Simulation summary

Task: estimate the PBE+D3(BJ) result for trigonal TaMoS₂Te₂ [P3m1].
Answer: cell length a 3.390 angstrom, unit-cell edge length c 12.72 angstrom, mass density 7.817 g cm⁻³, average nearest-neighbour interatomic distance 2.545 angstrom, shortest bond length from Mo to its first coordination sphere 2.429 angstrom and longest Mo–X distance (X = first-shell neighbor) 2.720 angstrom